DFT results

At the DFT (r2SCAN) level, AcHS in P6_3/mmc (at 600 K) shows a κ_L along a in a single 100 nm grain of 3.0 W m⁻¹ K⁻¹, a b-axis lattice thermal conductivity of a single 100 nm grain of 3.0 W m⁻¹ K⁻¹ and a lattice thermal conductivity along the c axis within a single 100 nm grain of 2.2 W m⁻¹ K⁻¹.

At the DFT (r2SCAN) level, AcTiAsO2 in Cmcm (at 600 K) (remark: metallic, and in good metals electrons carry most of the heat; the lattice part leaves out scattering by electrons, so may be too high) shows a κ_L along a in a single 100 nm grain of 1.6 W m⁻¹ K⁻¹, a b-axis lattice thermal conductivity of a single 100 nm grain of 1.3 W m⁻¹ K⁻¹ and a lattice thermal conductivity along the c axis within a single 100 nm grain of 1.6 W m⁻¹ K⁻¹.

At the r2SCAN+U level, CoMn3O8 in P6_3mc (at 300 K) shows a κ_L along a in a single 100 nm grain of 15 W m⁻¹ K⁻¹, a b-axis lattice thermal conductivity of a single 100 nm grain of 15 W m⁻¹ K⁻¹ and a lattice thermal conductivity along the c axis within a single 100 nm grain of 14 W m⁻¹ K⁻¹.

According to DFT (r2SCAN), Nd3UO6Cl3 in P6_3/m (at 600 K) has a κ_L along a in a single 100 nm grain of 0.73 W m⁻¹ K⁻¹, a b-axis lattice thermal conductivity of a single 100 nm grain of 0.73 W m⁻¹ K⁻¹ and a lattice thermal conductivity along the c axis within a single 100 nm grain of 1.5 W m⁻¹ K⁻¹.

According to r2SCAN+rVV10, Ba2BeP2 in Ibam (at 600 K) has a κ_L along a in a single 100 nm grain of 1.1 W m⁻¹ K⁻¹, a b-axis lattice thermal conductivity of a single 100 nm grain of 0.86 W m⁻¹ K⁻¹ and a lattice thermal conductivity along the c axis within a single 100 nm grain of 1.7 W m⁻¹ K⁻¹.

According to DFT (r2SCAN), Na2Cu2ZrS4 in C2/m (at 300 K) has a κ_L along a in a single 100 nm grain of 1.4 W m⁻¹ K⁻¹, a b-axis lattice thermal conductivity of a single 100 nm grain of 2.4 W m⁻¹ K⁻¹ and a lattice thermal conductivity along the c axis within a single 100 nm grain of 0.85 W m⁻¹ K⁻¹.

According to DFT (r2SCAN), MgZnS2 in Pmn2_1 (at 300 K) has a κ_L along a in a single 100 nm grain of 8.9 W m⁻¹ K⁻¹, a b-axis lattice thermal conductivity of a single 100 nm grain of 5.3 W m⁻¹ K⁻¹ and a lattice thermal conductivity along the c axis within a single 100 nm grain of 7.4 W m⁻¹ K⁻¹.

According to r2SCAN+U+rVV10, Ni3(PO4)2·8H2O in C2/m (at 300 K) has a κ_L along a in a single 100 nm grain of 3.7 W m⁻¹ K⁻¹, a b-axis lattice thermal conductivity of a single 100 nm grain of 1.7 W m⁻¹ K⁻¹ and a lattice thermal conductivity along the c axis within a single 100 nm grain of 5.9 W m⁻¹ K⁻¹.